We ran HSE06@PBE on ordered Zn0.5Cd0.5Te (#156) (superlattice with a 4 + 4 repeat) and found that its calculated energy band gap is 1.34 eV.
We ran DFT (PBE) on HfZrTiSnO8 (#3) (superlattice with a 1 + 1 repeat) and found that its calculated energy band gap is 3.12 eV.
We ran HSE06@PBE on cubic perovskite CsHgF3 (#221) and found that its calculated energy band gap is 2.58 eV.
When Ruddlesden–Popper Li2SrNb2O7 (#139) is calculated with MS2, the calculated energy band gap is 1.86 eV.
When SnGeSeS (#6) (superlattice with a 4 + 4 repeat) is calculated with PBE+D2, the calculated energy band gap is 0.37 eV.
We ran DFT-LDA on Cu3PdN (Pm-3m) and found that its calculated energy band gap is 0.00 eV.
We ran HSE06 hybrid DFT on LiMgAs (#129) and found that its calculated energy band gap is 0.00 eV.
When HfNbVTiSi8 (#8) (superlattice with a 1 + 1 repeat) is calculated with DFT (PBE), the calculated energy band gap is 0.00 eV.
When ScVSiGe (#4) (superlattice with a 2 + 2 repeat) is calculated with DFT-LDA, the calculated energy band gap is 0.00 eV.
When SnPtSSeTe2 (#156) (superlattice with a 1 + 1 repeat) is calculated with DFT (PBEsol), the calculated energy band gap is 0.00 eV.
When Sc2TaNbAuAg (#8) (superlattice with a 1 + 1 repeat) is calculated with DFT (PBE), the calculated energy band gap is 0.00 eV.
When a sheet of GeSb2Se4 (two layers, parallel, Se over Ge) is calculated with DFT-LDA, the calculated energy band gap is 0.00 eV.
We ran revPBE on TaVC (#156) and found that its calculated energy band gap is 0.00 eV.
When a two-dimensional crystal of InS (bilayer, parallel stacking, S over S) is calculated with HSE06 hybrid DFT, the calculated energy band gap is 2.47 eV.
When a two-dimensional crystal of ordered GaTe0.5Se0.5 (parallel-stacked bilayer, Te on top of Se) is calculated with HSE06@PBE, the calculated energy band gap is 1.60 eV.
When TaAgS2 (#186) is calculated with vdW-DF-cx, the calculated energy band gap is 0.00 eV.